[r2SCAN+rVV10] single Nb adatom at a type-A step edge (square microfacet) of Cu(111) (remark: the adatom is metastable, as it's lower once it enters or rearranges the surface): nearest-neighbour distance to Cu at the foot of the step = 2.55 Å, AIM atomic charge at the step's foot = 0.79 e, magnitude of the Hirshfeld spin moment at the step's foot = 2.13 μB
[DFT-r2SCAN] a-Ga2O3, Ga atom (bonded to 5 O; to 4 O without the defect; 2.43 Å from the defect) at interstitial H (charge -1; as a hydroxyl; nearest metals Ga at 2.4 Å, Ga at 2.4 Å, Ga at 2.6 Å, Ga at 2.6 Å and Ga at 2.6 Å) (remark: such values missed their lab check; a learned potential made the glass; metals trap two of the electrons; includes a lasting rearrangement of the glass): ⁷¹Ga quadrupole coupling C_Q (eQV_zz/h) = 3.9 MHz, EFG tensor asymmetry = 0.62
[DFT-r2SCAN] sapphire (Al2O3), complex of a La atom occupying an Al lattice site and a Ga atom occupying an Al lattice site, charge 0 (remark: such values missed their lab check, which had only other elements): Al 2p binding energy shift relative to defect-free bulk in the initial-state approximation (single atom 2.3 Å from the defect centre) = -0.23 eV, Al 2p binding energy shift relative to defect-free bulk in the initial-state approximation (single atom 4.1 Å from the defect centre) = -0.01 eV, Al 2p binding energy shift relative to defect-free bulk in the initial-state approximation (single atom 4.3 Å from the defect centre) = -0.09 eV
[PBEsol ΔSCF on r2SCAN+rVV10 geometries] adsorbate-free Ti(0001), C atom (in C5H14NSi; bonded to 3 H and N) of reacted SiMe3(NMe2) (split into C5H14NSi (on Ti) and H (on Ti)), coverage 0.84 per nm² (remark: not checked against measurements; other products may be lower): core-level C 1s binding-energy shift (relative to C bonded to 3 H and N in gaseous SiMe3(NMe2), after adding the adsorbate-free surface's work function) = -0.84 eV
[r2SCAN+rVV10] clean GaN(10-10) slab, gain peak (mostly the umbrella of CH3 bonded to Si) in the infrared difference spectrum (after less before, reacting groups only, field normal to the surface, 20 cm-1 line width) of the step SiMe3(NMe2) → SiMe3* + NMe2*, 1.0 nm² cell (remark: the product may have lower forms): ω_harm = 1268 cm^-1
[HSE06 on r2SCAN geometries] amorphous Ga-Zn oxide (Ga:Zn = 1:2), Ga atom (bonded to 4 O; 2.89 Å from the defect) at an O vacancy holding two H (charge +2; as one H on metal and a hydroxyl; the missing O was bonded to 1 Ga and 3 Zn; nearest metals Zn at 1.7 Å, Zn at 2.0 Å, Zn at 2.9 Å, Ga at 3.0 Å and Zn at 3.1 Å) (remark: such values missed their lab check; a learned potential made the glass; includes a lasting rearrangement of the glass): ⁷¹Ga quadrupole coupling C_Q (eQV_zz/h) = -14.8 MHz
[HSE06 on r2SCAN geometries] amorphous In-Ga-Zn oxide (In:Ga:Zn = 3:2:1), Ga atom (bonded to 4 O; to 5 O without the defect; 2.15 Å from the defect) at an O vacancy (charge 0; the missing O was bonded to 1 In and 2 Ga; nearest metals Ga at 1.5 Å, In at 1.9 Å, Ga at 2.2 Å, Ga at 3.4 Å and Ga at 3.5 Å) (remark: such values missed their lab check; a learned potential made the glass): ⁷¹Ga quadrupole coupling C_Q (eQV_zz/h) = -11.4 MHz
[LAK on r2SCAN geometries] amorphous In-Ga-Zn oxide (In:Ga:Zn = 2:1:2), O atom (bonded to 1 In, 1 Ga and 2 Zn; 2.15 Å from the defect) at an O vacancy (charge +2; the missing O was bonded to 1 In, 1 Ga and 1 Zn; nearest metals Ga at 1.9 Å, Zn at 2.0 Å, In at 2.6 Å, Ga at 3.3 Å and Ga at 3.3 Å) (remark: such values missed their lab check; a learned potential made the glass; includes a lasting rearrangement of the glass): ¹⁷O quadrupole coupling C_Q (eQV_zz/h) = 2.83 MHz